r2SCAN predicts that NaLiTi$_{4}$O$_{8}$ (F$\bar{4}$3m) (remark: doubtful: it includes the strain energy of another functional's geometry) has an energy of mixing from LiTi2O4 and NaTi2O4 in the I41/amd structure of 7.011 meV/atom.